DFT results

Within DFT-PBEsol, TiHfZr2 in P4/mmm (on the lattice of ScHfZr2) is found to have an ab-plane ρ × λ of 6.255 10⁻¹⁶ Ω m² and a bulk resistivity × MFP, c direction of 6.435 10⁻¹⁶ Ω m².
Hf$_2$NbAg in P4/mmm was studied in DFT-r2SCAN, where its ab-plane ρ × λ equals 8.113 10⁻¹⁶ Ω m² and its bulk resistivity × MFP, c direction equals 13.50 10⁻¹⁶ Ω m².
Within DFT-r2SCAN, NbRu in P4/nmm is found to have an ab-plane ρ × λ of 7.430 10⁻¹⁶ Ω m² and a bulk resistivity × MFP, c direction of 17.46 10⁻¹⁶ Ω m².
TaNiSi in F$\bar{4}$3m ((001) biaxial strain, ε = -1%) was studied in DFT-PBEsol, where its ab-plane ρ × λ equals 9.048 10⁻¹⁶ Ω m², its bulk resistivity × MFP, c direction equals 9.585 10⁻¹⁶ Ω m², its energy difference ΔE with respect to the unstrained lattice equals 2.812 meV per atom and its mean in-plane stress σ$_∥$ (positive = tensile) equals -3.113 GPa.